DFT results

When ScHfTaO6 in P42nm is calculated with DFT-r2SCAN, the volume is 12.1 Å³ per atom.
When TaNb6Zn in Amm2 is calculated with DFT-r2SCAN, the width of hyperbolic range is 0.00 eV and the mean interband ε2 from 800 to 2500 nm is 59.
We ran r2SCAN+rVV10 on TlBiHgTe3 in Cmcm and found that its computed least direct gap with spin-orbit coupling is 0.12 eV.
When LiAuCm4O8 in Cmmm is calculated with DFT-r2SCAN, the sizes of spin moments (with spin-orbit coupling, Cm) is 6.19 μB.
We ran DFT-r2SCAN on SrPd4GaSn2 in R-3m and found that its states at Fermi level with spin-orbit coupling is 0.42 per eV per atom.
We ran r2SCAN+rVV10 shifted to the HSE06 gap on TcC4H6S4 in C2/m and found that its refractive index at long wavelengths is 2.31, its electronic permittivity is 5.34, its refractive index at 589 nm is 2.56, its birefringence at long wavelengths is 0.703, its birefringence at 589 nm is 1.112 and its onset of direct absorption at 1 per μm is 2.61 eV.
We ran DFT-HSE06 on Ag3TeF8 in C222 and found that its computed band gap is 0.32 eV.
We ran DFT-r2SCAN on recoil-free γ-ray resonance absorption by europium-151 in EuCuIn4 in Cmcm and found that its isomer shift against EuF3 (Eu) is -10.6 mm/s, its quadrupole coupling (Eu) is 6.96 mm/s, its field gradient Vzz (Eu) is 5.54 ×10²¹ V/m² and its field gradient's asymmetry (Eu) is 0.33.